| crystal | space group | method | remark | formation energy [eV atom⁻¹] |
|---|---|---|---|---|
| ordered Ta$_{0.5}$Nb$_{0.5}$O$_2$ | No. 47 | vdW-DF-C09 | doubtful: it includes the strain energy of another functional's geometry | -2.83 |
| HfO$_8$Ti$_2$W | No. 44 | WC | doubtful: it includes the strain energy of another functional's geometry | -2.85 |